Simulation summary

Calculations on a tetragonal Co₂Si₂Zr(101) slab [No. 139] (terminated by a half layer of Zr, with Co beneath) with r²SCAN yield a mean in-plane tensile surface stress of 0.4 N/m. Calculations on an orthorhombic In₂PtSr(100) slab [No. 63] (In2PtSr-terminated, with In2PtSr beneath) with r²SCAN yield a mean in-plane tensile surface stress of 1.1 N/m. With r²SCAN, we obtain for a hcp aluminum(0001) slab [No. 194] (Al-terminated, with Al beneath) a mean in-plane tensile surface stress of 1.7 N/m. Calculations on an orthorhombic Ag₂CrTe₄(011) slab [No. 74] (terminated by a half layer of Ag, with Ag and 2 Te beneath) with r²SCAN+rVV10 yield a mean in-plane tensile surface stress of 0.4 N/m. Calculations on the (010) surface of Sr4AlRuO8 [Cmmm] (ending in 2 O over 2 Sr) with r²SCAN yield a mean in-plane tensile surface stress of 1.6 N/m. With r²SCAN, we obtain for a Cu3Au-type MnNi₃(111) slab (MnNi₃-terminated, with MnNi₃ beneath) a mean in-plane tensile surface stress of 1.3 N/m. With r²SCAN, we obtain for a EuGe2-type calcium disilicide(101̄1) slab (Si-terminated, with Ca beneath) a mean in-plane tensile surface stress of 1.4 N/m. Calculations on the (150) surface of LaFeSi2 [Cmcm] (ending in Fe over Si) with r²SCAN yield a mean in-plane tensile surface stress of 0.2 N/m. Calculations on the (10-11) surface of SrMn2Sb2 [P-3m1] (ending in Mn over Sb) with r²SCAN+rVV10 yield a mean in-plane tensile surface stress of -0.1 N/m. With r²SCAN, we obtain for a rhombohedral AlFe₃Ge(101̄1) slab [No. 166] (FeAl-terminated, with Ge beneath) a mean in-plane tensile surface stress of -2.5 N/m. Calculations on the (010) surface of Zn3Te2Se [Cc] (ending in Zn2TeSe over Zn) with r²SCAN+rVV10 yield a mean in-plane tensile surface stress of 0.2 N/m. Calculations on an orthorhombic Au₃Ca₃In(101) slab [No. 62] (terminated by 2 Au, with Au beneath) with r²SCAN yield a mean in-plane tensile surface stress of 0.2 N/m.